{"compound": "(11-20)-oriented Si₂CGe surface", "space_group": "#156", "system": "5.1 Å thick layer", "method": "PET-OMat-S (machine-learned potential)", "surface energy σ [J/m²]": 0.56}
{"compound": "(110)-oriented B2 TiRu surface", "space_group": "#221", "system": "13.1 Å thick layer", "method": "PBEsol", "remark": "doubtful: it includes the strain energy of another functional's geometry", "surface energy σ [J/m²]": 2.86}
{"compound": "Gd2O2Se", "space_group": "I4/mmm", "system": "(101) surface, 7.3 Å film", "method": "PBEsol", "surface energy σ [J/m²]": 0.84}
{"compound": "Sr2Cu6P5", "space_group": "I4/mmm", "system": "(101) surface, 4.1 Å film", "method": "PET-OMAD-S (machine-learned potential)", "surface energy σ [J/m²]": 0.88}
{"compound": "(11-20)-oriented Ga₂CO surface", "space_group": "#156", "system": "10.0 Å thick layer", "method": "r2SCAN", "remark": "doubtful: it includes the strain energy of another functional's geometry", "surface energy σ [J/m²]": 1.14}
{"compound": "Au3In", "space_group": "Pmmn", "system": "(100) surface, 4.7 Å film", "method": "PBEsol", "surface energy σ [J/m²]": 0.82}
{"compound": "(11-20)-oriented BiNi₂Y₂Sb surface", "space_group": "#160", "system": "6.7 Å thick layer", "method": "MACE-MPA-0 (machine-learned potential)", "surface energy σ [J/m²]": 1.10}
{"compound": "(001)-oriented TiTa₂C₃ surface", "space_group": "#71", "system": "18.8 Å thick layer", "method": "PBEsol", "remark": "doubtful: it includes the strain energy of another functional's geometry", "surface energy σ [J/m²]": 4.13}
{"compound": "(100)-oriented CuTi surface", "space_group": "#62", "system": "10.4 Å thick layer", "method": "PBE", "surface energy σ [J/m²]": 1.71}
{"compound": "(010)-oriented AlIn₃As₄ surface", "space_group": "#8", "system": "6.3 Å thick layer", "method": "PET-MAD-S 1.6 (machine-learned potential)", "surface energy σ [J/m²]": 0.67}
{"compound": "(001)-oriented AgTa surface", "space_group": "#129", "system": "18.1 Å thick layer", "method": "WC", "remark": "doubtful: it includes the strain energy of another functional's geometry", "surface energy σ [J/m²]": 4.07}
{"compound": "(100)-oriented MnP-type NiSi surface", "system": "7.7 Å thick layer", "method": "PBEsol", "surface energy σ [J/m²]": 2.43}
{"compound": "frohbergite (FeTe₂)", "system": "(010) face, 6.2 Å thick layer", "method": "PET-OMat-S (machine-learned potential)", "surface energy σ [J/m²]": 0.63}
{"compound": "(010)-oriented orthorhombic SnCd₂O₄ surface", "system": "10.0 Å thick layer", "method": "PBE", "remark": "doubtful: it includes the strain energy of another functional's geometry", "surface energy σ [J/m²]": 0.85}
{"compound": "(010)-oriented IrWO₄ surface", "space_group": "#65", "system": "13.5 Å thick layer", "method": "PBE", "surface energy σ [J/m²]": 0.79}
{"compound": "(010)-oriented Ti₃HfN₄ surface", "space_group": "#12", "system": "6.1 Å thick layer", "method": "PET-OMAD-S (machine-learned potential)", "surface energy σ [J/m²]": 3.00}
{"compound": "(001)-oriented pyrite-type Bi₂Pt surface", "system": "10.3 Å thick layer", "method": "PBE", "surface energy σ [J/m²]": 0.45}
{"compound": "(11-20)-oriented AgCuBr₂ surface", "space_group": "#160", "system": "8.1 Å thick layer", "method": "PET-OMat-S (machine-learned potential)", "surface energy σ [J/m²]": 0.03}
{"compound": "(010)-oriented SnGeO₄ surface", "space_group": "#65", "system": "9.8 Å thick layer", "method": "RPBE", "remark": "doubtful: it includes the strain energy of another functional's geometry", "surface energy σ [J/m²]": 0.82}
{"compound": "NaBiS2", "space_group": "Fdd2", "system": "(100) surface, 4.1 Å film", "method": "PBE", "surface energy σ [J/m²]": 0.22}
{"compound": "rock-salt GaN", "space_group": "Fm-3m", "system": "(001) surface, 10.6 Å film", "method": "PBEsol+D3", "remark": "doubtful: it includes the strain energy of another functional's geometry", "surface energy σ [J/m²]": 1.37}
{"compound": "(110)-oriented zinc-blende CdO surface", "system": "5.4 Å thick layer", "method": "SevenNet-0 (machine-learned potential)", "surface energy σ [J/m²]": 0.67, "observed": "CdO (Fm-3m): mean surface energy = 0.5 J/m² (rough surface enthalpy from heat of dissolution of powder, heat of solution calorimetry)"}
{"compound": "(10-10)-oriented 1T-NiTe₂ surface", "space_group": "#164", "system": "10.0 Å thick layer", "method": "LDA", "remark": "doubtful: it includes the strain energy of another functional's geometry", "surface energy σ [J/m²]": 0.80}
{"compound": "(010)-oriented PtHfSi surface", "space_group": "#62", "system": "7.8 Å thick layer", "method": "PET-OMat-S (machine-learned potential)", "surface energy σ [J/m²]": 2.13}
{"compound": "(111)-oriented L12 Ti₃Au surface", "system": "11.6 Å thick layer", "method": "PBEsol", "surface energy σ [J/m²]": 2.02}
{"compound": "(100)-oriented Pt₂GeSi surface", "space_group": "#31", "system": "7.3 Å thick layer", "method": "SevenNet-0 (machine-learned potential)", "surface energy σ [J/m²]": 0.87}
{"compound": "(11-20)-oriented KO₃Cl phase II surface", "space_group": "#160", "system": "11.4 Å thick layer", "method": "r2SCAN", "surface energy σ [J/m²]": 0.18}
{"compound": "LiGeSi", "space_group": "R3m", "system": "(11-20) surface, 11.6 Å film", "method": "r²SCAN+D3(BJ)-ATM", "remark": "doubtful: it includes the strain energy of another functional's geometry", "surface energy σ [J/m²]": 1.09}
{"compound": "In2GaTe3", "space_group": "Immm", "system": "(100) surface, 8.7 Å film", "method": "LDA", "surface energy σ [J/m²]": 0.46}
{"compound": "(10-10)-oriented In surface", "space_group": "#194", "system": "11.6 Å thick layer", "method": "revPBE+D3(BJ)", "surface energy σ [J/m²]": 0.64, "observed": "In (I4/mmm): mean surface energy = 0.674 J/m² (high temperature, near melting point)"}
{"compound": "(101)-oriented Cr₂BaAs₂ surface", "space_group": "#139", "system": "11.8 Å thick layer", "method": "PBE", "remark": "not the ground state", "surface energy σ [J/m²]": 0.86}
{"compound": "(100)-oriented Al₄Cu₃ surface", "space_group": "#12", "system": "13.0 Å thick layer", "method": "MACE-MPA-0 (machine-learned potential)", "surface energy σ [J/m²]": 0.95}